Simulation summary

Calculations on PbTe3 [P4/nmm, No. 129] with DFT-HSE06 yield a calculated electronic band gap E_g with SOC included of 0.00 eV.